Computed values

TaNi₄Pd (No. 216) by r²SCAN → absorption of a small sphere in water (400 to 700 nm) 11 μm²/μm³, absorption of a small sphere in water (700 to 1350 nm) 3.2 μm²/μm³
RhSiTe (P21/c) by r²SCAN → electron density of states mass 0.90 m_e, effective density of conduction states at 300 K 2.1e+19 per cm³, distance to the next conduction band 0.00 eV, hole mass 0.37 m_e, hole density of states mass 1.2 m_e, effective density of valence states at 300 K 3.2e+19 per cm³
FeCoRuAl (No. 216) by r²SCAN → electrons per atom (filled shells, Fe 3d) 6.5, band centre from the Fermi level (filled shells, Fe 3d) -3.04 eV, electrons per atom (filled shells, Co 3d) 7.9, band centre from the Fermi level (filled shells, Co 3d) -1.92 eV, electrons per atom (filled shells, Ru 4d) 7.7, band centre from the Fermi level (filled shells, Ru 4d) -2.40 eV
Ca₃In₂(SeO₃)₆ (No. 167) by r²SCAN → calculated least direct gap 4.35 eV